## layered hexagonal (held flat) GaN with Sc on 33.3% of the cation sites, clamped to the wurtzite phase's (0001) plane at +2% biaxial strain, one quasi-random Ga32Sc16N48 cell
r2SCAN+rVV10 results
remark: not checked against measurements
relative energy with respect to the wurtzite film: 217.5 meV per formula unit